Simulation summary

CCSD(T)//ωB97X-D3(BJ) run on gaseous RhH(PF3), name: hydrido(trifluorophosphine)rhodium (remark: not checked against measurements) finished: first vertical ionization energy = 8.40 eV, AIE = 8.07 eV, VEA = 0.71 eV, adiabatic EA = 1.43 eV, VDE of the anion = 2.85 eV
HSE06//r2SCAN+rVV10 run on β-Si3N4(0001) with 6.0 NH2 and 6.0 NH per nm², after replacing 6.0 NH2 per nm² by F, reaction NH2(surface) + 1/2 F2(g) → F(surface) + 1/2 N2(g) + H2(g), 1.50 nm² cell (remark: not checked against measurements) finished: mean differential reaction energy over the range from zero to this coverage = -2.82 eV